Calculated properties

With rev-vdW-DF2//r²SCAN+rVV10, we obtain for the reaction Ga* + 3 F* + 2 Zn(C2H5)2(g) → Ga vacancy + GaF(C2H5)2(g) + 2 ZnF(C2H5)(g) at a top Ga atom (originally bonded to 6 F) on GaF3(01-12) at its sixfold site (2.01 nm² cell) (remark: r2SCAN+rVV10 missed its lab check on which materials etch) an overall reaction energy per atom removed of 2.67 eV.
Calculations on a Si–H defect pair (Si(Al)–H(i)) in theta-Al2O3 (charge +1, spin 1/2, on the Al site with 4 O at a mean 1.77 Å, about C1 symmetry, nucleus: O with 1 Si at 1.66 Å and 2 Al at 1.91 to 1.96 Å, 2.16 Å from the atom with the most spin) with HSE06 (remark: this charge is never the stable one; the sign means little, as η is near 1) yield a quadrupole coupling eQVzz/h of ¹⁷O of -3.99 MHz and a field-gradient asymmetry η of 0.94.
Calculations on interstitial K in amorphous Y2O3 (defect charge +1, EF at mid-gap, mean over cells (lowest-energy site in each)) with DD-PBE0 on r²SCAN geometries (remark: not checked against measurements; a learned potential made the glass; the glass settled further in some cells) yield a solution energy (against a free K atom) of -1.07 eV.
With HSE06-D3(BJ)//r²SCAN+rVV10 with a CCSD(T) cluster correction, we obtain for the etch step (*N)2(*NH)Si(OH) + H2O(g) → (*N)(*NH)Si(OH)2 + *NH (H2O breaking the Si-N back bond (to *N), with a neighbouring group of the surface as the proton's relay) on β-Si3N4(0001) with 6.0 OH and 6.0 NH per nm² (1.50 nm² cell) (remark: not checked against measurements; the surface is metastable, as it has a lower form) an adsorption energy before reaction (negative if bound) of -0.56 eV and a reaction energy (from the separated reactants to the product) of 0.78 eV.
With transition-state theory on RPBE with r²SCAN+rVV10's prefactor, we obtain for the isolated Ta adatom on Re(0001) at an A step (square microfacet) (remark: the same calculation in r2SCAN+rVV10 missed its lab check on barriers) a rate per path of hopping along the step's foot (25 °C) of 280 s⁻¹, a rate per path of hopping along the step's foot (100 °C) of 29000 s⁻¹, a rate per path of hopping along the step's foot (250 °C) of 5.7e+06 s⁻¹ and a rate per path of hopping along the step's foot (400 °C) of 1.1e+08 s⁻¹.
With RPBE on rescaled r²SCAN geometries, we obtain for cleavage through a sheet of interstitial B in the (111) plane of CoSi2 (space group Fm-3m) (fluorite-type structure, 2.05 B per nm² or 1 per 4 primitive cells of the plane, neutral cell, cut between atomic planes 1.53 Å apart, with Si outermost on both sides) (remark: not checked against measurements) a change in the rigid work of separation per B atom (from the pure crystal's) of -0.68 eV, a peak traction (in rigid separation, estimated at r2SCAN's peak opening) of 23.1 GPa and a relative change in the peak traction (from the pure crystal's, estimated at r2SCAN's peak opening) of -8.1 %.
With optB88-vdW//rev-vdW-DF2, we obtain for CH2NH(ads) → CH2(ads) + NH(ads) on mixed-terminated (Si/Ti) Ti5Si3(0001) (remark: not checked against measurements; the program warned about an electronic state) a reaction energy (each species adsorbed separately) of -1.65 eV.
Calculations on N_O near the Al2O3/GaN(0001) interface (2.7 Å into the amorphous Al2O3 from interface 1, the Ga face, (0001), of GaN against Al2O3, at a site bonded to 3 Al, Fermi level at the VBM of GaN, against N2 molecules and O2 molecules) with HISS (remark: one site in one model; not checked against measurements) yield a formation energy (charge 0) of 5.00 eV and a formation energy (charge -1) of 6.99 eV.
Calculations on the reaction O-Zr(C5H5)(NMe2)2* + H2O → O-Zr(C5H5)(NMe2)(OH)* + HNMe2 (co-reactant's ligand exchange; following O-H* + ZrCp(NMe2)3 → O-Zr(C5H5)(NMe2)2* + HNMe2; the grafted Zr is bonded to two O and one OH of the surface) on monoclinic ZrO2(001) bearing 7.5 bridging OH per nm² (hydroxylated) (A_cell = 1.07 nm²) with r²SCAN+rVV10 yield a length of the new Zr-O bond in the product of 2.00 Å.
With r²SCAN, we obtain for a Si₂Ge-back-bonded Ge dangling bond near the interface of SiO2 with strain-free Si0.75Ge0.25(001) (0.9 Å into the Si0.75Ge0.25 from interface 1, total charge 0, reaction: Ge• + HCl → Ge-Cl + H) (remark: one path at one site in one model; the released atom ends up bonded, not free; an end point may not be fully relaxed; more than one step, with one saddle converged; the path dips below its start; the path dips below its end; the products have a lower arrangement; only H's modes are counted; not checked against measurements) a zero-point correction to the forward barrier (with hydrogen) of -0.105 eV, a zero-point correction to the forward barrier (with deuterium) of -0.074 eV, a zero-point correction to the reverse barrier (with hydrogen) of -0.049 eV, a zero-point correction to the reverse barrier (with deuterium) of -0.035 eV, a zero-point correction to the reaction energy (with hydrogen) of -0.056 eV and a zero-point correction to the reaction energy (with deuterium) of -0.040 eV.
Calculations on cleavage of the Ti–O bond of Ti(OH)3–OSi(OH)3, a molecular model of titanium silicate, by H2O2 in aqueous solution with retention of the O–O linkage (plus 3 explicit H2O, etchant conc. 1 M, route beginning with attachment of the incoming group to the metal) with ωB97M-V/SMD//B3LYP-D4 (remark: this method missed its lab check; includes the metal's uptake of water; the metal may hold too few waters; forms with a further bridge, which can be much lower, were left out) yield a Gibbs energy of the reactant complex relative to the separated reactants (25 °C) of 8.1 kJ/mol, a Gibbs energy of the first transition state relative to the separated reactants (Ti-O forms, 25 °C) of 13.7 kJ/mol, a Gibbs energy of the first intermediate relative to the separated reactants (with the bond whole and a new group other than water on the metal, 25 °C) of 2.3 kJ/mol, a Gibbs energy of the second transition state relative to the separated reactants (H transfer, 25 °C) of 26.7 kJ/mol, a Gibbs energy of the second intermediate relative to the separated reactants (with the bond whole and a new group other than water on the metal, 25 °C) of -13.1 kJ/mol and a Gibbs energy of the third transition state relative to the separated reactants (H transfer, 25 °C) of -2.4 kJ/mol.
With PBEsol, we obtain for ScAl3 (space group No. 221) (L1_2 structure, uniaxial strain normal to (100), lateral lattice fixed) (remark: past the first instability in r2SCAN) a true tensile stress (at 33% tensile strain) of 18.3 GPa and a true tensile stress (at 36% tensile strain) of 18.0 GPa.
Calculations on a periodically ordered alloy containing 1 Pd_Cu per 16 Cu lattice sites in Cu (space group No. 225) (neutral Cu15Pd cell of space group Im-3m, uniaxial tension along [110], other stress components relaxed) with r²SCAN yield a transverse strain (along [001], at 10% tensile strain) of -9.9 %.
With HSE06 (partly with r²SCAN force constants) + T-matrix and Boltzmann transport, we obtain for a Ba-for-In substitution (Ba(In)) in GaInZnO4 (space group No. 160) (ordered approximant, net defect charge -1 e, 1×10²⁶ defects/m³, e-ph scattering omitted) (remark: the same calculation in r2SCAN missed its lab check on dopants that give free carriers; the real, disordered material conducts heat much less well) a mean phonon-defect scattering rate from the mass change alone (0.5 THz) of 0.00058 ns⁻¹, a mean phonon-defect scattering rate from the mass change alone (1 THz) of 0.0098 ns⁻¹, a mean phonon-defect scattering rate from the mass change alone (1.5 THz) of 0.059 ns⁻¹, a mean phonon-defect scattering rate from the mass change alone (2 THz) of 0.22 ns⁻¹, a mean phonon-defect scattering rate from the mass change alone (3 THz) of 8.5 ns⁻¹ and a mean phonon-defect scattering rate from the mass change alone (4 THz) of 4.7 ns⁻¹.
With HSE06 on r²SCAN geometries, we obtain for a Zn atom (with a share of the trapped electrons; neighbours O at 1.96, 2.02 and 2.06 Å; nearest metal Zn at 2.46 Å; 1.78 Å from the defect) at an O vacancy holding one H (charge -1; as H on metal; the missing O was bonded to 5 Zn; nearest metals Zn at 1.8 Å, Zn at 1.9 Å, Zn at 2.1 Å, Zn at 2.2 Å and Zn at 2.3 Å) in a-In-Zn-O (cation ratio In:Zn = 1:2) (remark: such values missed their lab check; a learned potential made the glass; it may ionize in a larger cell; metals trap two of the electrons, and in HSE06 such forms are almost never as stable as charge +1) a quadrupole coupling C_Q of ⁶⁷Zn of -15.5 MHz and a field-gradient asymmetry η of 0.28.
With PBEsol ΔSCF on r²SCAN+rVV10 geometries, we obtain for a C atom (bonded to 3 H and N; one of 6 alike) of intact adsorbed HfCp(NMe2)3 on InP(110) (clean surface) (adsorbed at an areal density of 0.68/nm²) (remark: not checked against measurements) a core-level C 1s binding-energy shift (relative to C bonded to 3 H and N in gaseous HfCp(NMe2)3) of 0.38 eV.
Calculations on an O atom (bonded to 4 Ga; 2.88 Å from the defect) at interstitial H (charge -1; as a hydroxyl; nearest metals Ga at 2.5 Å, Ga at 2.5 Å, Ga at 2.7 Å, Ga at 2.9 Å and Ga at 3.1 Å) in amorphous Ga2O3 with LAK on r²SCAN geometries (remark: such values missed their lab check; a learned potential made the glass; metals trap two of the electrons) yield a quadrupole coupling C_Q of ¹⁷O of -1.27 MHz.
Calculations on a Ge dangling bond (backed by three Ge) near the interface of SiO2 on Ge(001) (1.1 Å into the Ge from interface 2, total charge 0, reaction: Ge• + HF → Ge-F + H) with LC-ωPBE + transition-state theory with a kT/h prefactor (remark: one path at one site in one model; a route with other bond changes is lower; not checked against measurements) yield a log10 of the zero-point-corrected forward rate per second (at 125 °C) of -13.2, a log10 of the zero-point-corrected forward rate per second (at 400 °C) of -2.3, a log10 of the zero-point-corrected reverse rate per second (at 125 °C) of 2.8 and a log10 of the zero-point-corrected reverse rate per second (at 400 °C) of 7.2.
Calculations on Ge_P-doped InAlP2 (P-4m2) at 3.12% site fraction, 6.8×10²⁰ Ge/cm³ (neutral dopants arranged periodically in an ordered alloy, fixed undoped r2SCAN cell, without spin-orbit interaction) with TASK on r²SCAN geometries (remark: not checked against measurements) yield a calculated gap between the doped cell's filled and empty bands (at the sampled k-points) of 0.331 eV.
Calculations on an O atom (bonded to 2 In and 2 Zn; 3.86 Å from the defect) at interstitial H (charge -1; as a hydroxyl; nearest metals Zn at 2.4 Å, Zn at 2.5 Å, Zn at 2.6 Å, Zn at 2.7 Å and In at 2.8 Å) in amorphous In-Ga-Zn oxide (In:Ga:Zn = 1:1:2) with HSE06 on r²SCAN geometries (remark: such values missed their lab check; a learned potential made the glass; it may ionize in a larger cell; metals trap two of the electrons, and in HSE06 such forms are almost never as stable as charge +1) yield a quadrupole coupling C_Q of ¹⁷O of -2.59 MHz.
With harmonic transition-state theory on rev-vdW-DF2, we obtain for cleavage of Si2Cl6* into SiCl2SiCl3* + Cl* on a Mo3Si(110) slab terminated by Si and pre-covered by 3.0 CO per nm² (slab cell with a surface area of 1.35 nm²) (remark: this method missed its lab check on clean surfaces' barriers; any barrier to entering the layer is left out; DFT didn't follow the whole path; may be too fast, as any rise to the separated fragments isn't counted) a log10 of the reaction probability per collision from the gas (300 °C, if the layer doesn't block it) of -0.4.
Calculations on a Si–Zr defect pair (Si(La)–Zr(La)) in hexagonal La2O3 (charge +1, spin 1/2, about Cs symmetry, nucleus: Zr with 5 O at 2.04 to 2.45 Å and 1 Si at 3.09 Å, part of the defect and with the most spin) with HSE06 (remark: not checked against measurements; this charge is never the stable one) yield a quadrupole coupling eQVzz/h of ⁹¹Zr of -73.8 MHz and a field-gradient asymmetry η of 0.01.
Calculations on Mg on Ga's site next to Si on Ga's site in zinc-blende GaAs (space group F-43m) (charge 0, atom: Si with 4 As at 2.35 to 2.40 Å, part of the defect) with HSE06 ΔSCF on r²SCAN geometries (remark: such values missed their lab check; one k-point can split like atoms by about 0.3 eV; the frozen core may make Si's shifts 10 to 20% too large) yield a core-level Si 2p binding-energy shift (relative to Si on Ga's site at charge +1) of -0.27 eV.
Calculations on one CH4 molecule in a-TiSi2O6 (at one cell's bottleneck, in a ring of 2 Ti, 5 Si and 7 O atoms, centred 1.8 Å from the nearest atom of the undisturbed glass, closest contact H to O 1.99 Å) with r²SCAN on r²SCAN+rVV10 geometries (remark: not checked against measurements; a learned potential made the glass; bonds of the glass change; a lower path may be missing) yield a barrier to permeation (highest point of the easiest path through the glass, relative to the free gas) of 1.73 eV and a barrier to diffusion (highest point of the easiest path through the glass, relative to the lowest site) of 1.78 eV.